First-principles data

With r2SCAN+rVV10, we obtain for a self-trapped hole polaron in AlCuP2Se6 (space group R3, #146) a trapping energy of 0.57 eV, a level above valence band of 0.79 eV and a distortion energy of 0.22 eV. With DFT-r2SCAN, we obtain for a self-trapped hole in rutile TiO2 (space group P42/mnm) (remark: no self-trapped carrier was found) a trapping energy of 0.00 eV. With r2SCAN+rVV10, we obtain for electron self-trapping in BiSe3Si (space group R-3, #148) (remark: no self-trapped carrier was found) a trapping energy of 0.00 eV. Calculations on a self-trapped hole in CuPt2S4 (space group P2/m) with DFT-r2SCAN (remark: no self-trapped carrier was found) yield a trapping energy of 0.00 eV.